Formula & System & Method & Remark & Result \\
\hline
amorphous ternary oxide containing indium and zinc in a mole ratio of 2 to 1 & In atom (neighbours O at 2.11, 2.12, 2.21 and 2.22 Å; H at 1.79 Å; nearest metal In at 3.24 Å; 1.79 Å from the defect) at an O vacancy holding two H (charge +2; as one H on metal and a hydroxyl; the missing O was bonded to 4 In; nearest metals In at 1.9 Å, In at 2.4 Å, In at 2.5 Å, In at 2.9 Å and Zn at 3.5 Å) & LAK ΔSCF on r2SCAN geometries & not checked against measurements; a learned potential made the glass; without the cell's charged background, about 0.2 eV higher per unit of positive charge & In 3d core-level binding energy shift relative to the In average in the defect-free film 0.30 eV \\
amorphous multicomponent oxide with In, Ga and Zn cations in a mole ratio of 2:1:1 & nearest metal to an H on metal at interstitial H (charge -1) & r2SCAN ΔSCF & not checked against measurements; a learned potential made the glass; without the cell's charged background, about 0.2 eV higher per unit of positive charge; some sites aren't minima in HSE06; some sites include a lasting rearrangement of the glass; most sites probably have a lower form & In 3d XPS binding-energy shift from the element's average in the defect-free film (mean over 14 In-occupied sites) -0.18 eV; min. ΔBE(In 3d) (14 In sites, vs. mean In BE of the defect-free film) -0.55 eV; In 3d core-level binding energy shift relative to the In average in the defect-free film (maximum over 14 sites where the atom is In) 0.31 eV; chemical shift of the In 3d binding energy with respect to its average in the defect-free film, averaged over the 3 In atoms bound to 4 O and 1 H -0.30 eV; chemical shift of the In 3d binding energy with respect to its average in the defect-free film, averaged over the 10 In atoms bound to 5 O and 1 H -0.18 eV \\
amorphous In2O3 & metal with a share of the trapped electrons at an O vacancy (charge 0) & HSE06 ΔSCF on r2SCAN geometries & not checked against measurements; a learned potential made the glass; most sites may ionize in a larger cell; some sites aren't minima in HSE06; some sites include a lasting rearrangement of the glass & In 3d XPS binding-energy shift from the element's average in the defect-free film (mean over 37 In-occupied sites) -0.34 eV; min. ΔBE(In 3d) (37 In sites, vs. mean In BE of the defect-free film) -0.98 eV; In 3d core-level binding energy shift relative to the In average in the defect-free film (maximum over 37 sites where the atom is In) 0.18 eV; 1σ scatter in ΔE$_{B}$(In 3d) over 37 sites where the atom is In 0.22 eV; In 3d core-level shift (CLS) averaged over the 5 sites with 3 O as bonded neighbours and referenced to the mean In binding energy in the defect-free film -0.47 eV; In 3d core-level shift (CLS) averaged over the 21 sites with 4 O as bonded neighbours and referenced to the mean In binding energy in the defect-free film -0.32 eV \\
amorphous ternary oxide containing indium and gallium in a mole ratio of 3 to 1 & In atom (neighbours O at 2.09, 2.09, 2.16, 2.20, 2.33 and 2.43 Å; nearest metal Ga at 3.33 Å), quenched, defect-free, sample ID 7 & LAK ΔSCF on r2SCAN geometries & not checked against measurements; a learned potential made the glass & In 3d core-level binding energy shift relative to the In average in the defect-free film -0.10 eV \\
amorphous ternary oxide containing indium and zinc in a mole ratio of 1 to 1 & In atom (with a share of the trapped electrons; neighbours O at 2.22, 2.27, 2.29 and 2.58 Å; H at 2.02 Å; nearest metal Zn at 2.79 Å; 1.53 Å from the defect) at an O vacancy with one H 2.3 Å away (charge -1; as H on metal; the missing O was bonded to 1 In and 3 Zn; the metals nearest to the vacant site are In at 1.5 Å, Zn at 1.7 Å, Zn at 1.9 Å, Zn at 2.4 Å and Zn at 3.4 Å) & r2SCAN ΔSCF & not checked against measurements; a learned potential made the glass; it may ionize in a larger cell; metals trap two of the electrons, and in HSE06 such forms are almost never as stable as charge +1; without the cell's charged background, about 0.2 eV higher per unit of positive charge & In 3d core-level binding energy shift relative to the In average in the defect-free film 0.03 eV \\
amorphous multicomponent oxide with In, Ga and Zn cations in a mole ratio of 10:1:1 & In atom (neighbours O at 2.04, 2.08, 2.18, 2.24, 2.27 and 2.53 Å; nearest metal In at 3.12 Å), quenched, defect-free, sample ID 5 & LAK ΔSCF on r2SCAN geometries & not checked against measurements; a learned potential made the glass & In 3d core-level binding energy shift relative to the In average in the defect-free film -0.27 eV \\
amorphous ternary oxide containing indium and gallium in a mole ratio of 1 to 2 & In atom (neighbours O at 2.06, 2.09, 2.09, 2.18, 2.40 and 2.53 Å; nearest metal Ga at 2.95 Å; 2.69 Å from the defect) at interstitial H (charge +1; as a hydroxyl; nearest metals Ga at 2.5 Å, In at 2.6 Å, Ga at 2.6 Å, In at 2.7 Å and In at 2.9 Å) & HSE06 ΔSCF on r2SCAN geometries & not checked against measurements; a learned potential made the glass; without the cell's charged background, about 0.2 eV higher per unit of positive charge & In 3d core-level binding energy shift relative to the In average in the defect-free film 0.58 eV \\
amorphous In-Ga oxide (In:Ga = 1:5) & In atom (with a share of the trapped electrons; neighbours O at 2.15, 2.16, 2.19 and 2.27 Å; nearest metal Ga at 2.65 Å; 1.77 Å from the defect) at an O vacancy holding one H (charge -1; as H on metal; the missing O was bonded to 1 In and 2 Ga; nearest metals Ga at 1.7 Å, In at 1.8 Å, Ga at 2.2 Å, Ga at 3.2 Å and Ga at 3.3 Å) & r2SCAN ΔSCF & not checked against measurements; a learned potential made the glass; metals trap two of the electrons, and in HSE06 such forms are almost never as stable as charge +1; without the cell's charged background, about 0.2 eV higher per unit of positive charge & In 3d core-level binding energy shift relative to the In average in the defect-free film -0.35 eV \\
amorphous multicomponent oxide with In, Ga and Zn cations in a mole ratio of 3:2:1 & metal with a share of the trapped electrons at an O vacancy (charge 0) & r2SCAN ΔSCF & not checked against measurements; a learned potential made the glass; some sites may ionize in a larger cell; some sites aren't minima in HSE06; some sites include a lasting rearrangement of the glass & In 3d XPS binding-energy shift from the element's average in the defect-free film (mean over 28 In-occupied sites) -0.38 eV; min. ΔBE(In 3d) (28 In sites, vs. mean In BE of the defect-free film) -1.03 eV; In 3d core-level binding energy shift relative to the In average in the defect-free film (maximum over 28 sites where the atom is In) 0.23 eV; 1σ scatter in ΔE$_{B}$(In 3d) over 28 sites where the atom is In 0.28 eV; In 3d core-level shift (CLS) averaged over the 5 sites with 3 O as bonded neighbours and referenced to the mean In binding energy in the defect-free film -0.35 eV; In 3d core-level shift (CLS) averaged over the 14 sites with 4 O as bonded neighbours and referenced to the mean In binding energy in the defect-free film -0.40 eV \\
amorphous InGaZnO4 & In atom (with a share of the trapped electrons; neighbours O at 2.10, 2.21, 2.34 and 2.41 Å; nearest metal In at 2.98 Å; 2.09 Å from the defect) at an O vacancy with one H 4.1 Å away (charge -1; as H on metal; the missing O was bonded to 2 Ga and 1 Zn; the metals nearest to the vacant site are In at 2.0 Å, In at 2.1 Å, In at 2.4 Å, Ga at 2.8 Å and Ga at 3.5 Å) & HSE06 ΔSCF on r2SCAN geometries & not checked against measurements; a learned potential made the glass; it may ionize in a larger cell; metals trap two of the electrons, and in HSE06 such forms are almost never as stable as charge +1; without the cell's charged background, about 0.2 eV higher per unit of positive charge & In 3d core-level binding energy shift relative to the In average in the defect-free film -0.94 eV \\
amorphous multicomponent oxide with In, Ga and Zn cations in a mole ratio of 1:2:1 & In atom (neighbours O at 2.09, 2.10, 2.12, 2.17, 2.21 and 2.22 Å; nearest metal Zn at 3.10 Å), quenched, defect-free, sample ID 5 & r2SCAN ΔSCF & not checked against measurements; a learned potential made the glass & In 3d core-level binding energy shift relative to the In average in the defect-free film -0.42 eV \\
amorphous ternary oxide containing indium and gallium in a mole ratio of 1 to 1 & In atom (with a share of the trapped electrons; neighbours O at 2.05, 2.18, 2.19, 2.24 and 2.26 Å; nearest metal Ga at 2.80 Å; 2.08 Å from the defect) at an O vacancy (charge 0; the missing O was bonded to 3 In and 1 Ga; nearest metals Ga at 1.6 Å, In at 2.1 Å, In at 2.6 Å, In at 2.6 Å and Ga at 3.6 Å) & HSE06 ΔSCF on r2SCAN geometries & not checked against measurements; a learned potential made the glass & In 3d core-level binding energy shift relative to the In average in the defect-free film -0.45 eV \\